Calculated properties

Crystal	System	Functional	Number of vacant Hf sites left	Number of vacant O sites left	Number of atoms left out of place (interstitial, shifted or on another element's site)	Number of atoms that took a like atom's site	Final distance of the struck atom from its site [Å]
HfO₂	O recoil, baddeleyite-type P2_1/c (a < b < c, β = 99°), 3-fold coordinated by Hf, 192 atoms, T = 0 K, PKA direction [1 -0.98 0.34], 17° from the direction toward a bonded neighbour, passing 0.6 Å from the Hf atom 2.0 Å ahead, one run at E_PKA = 42.8 eV	r2SCAN molecular dynamics	0.00	1	2	0.00	5.3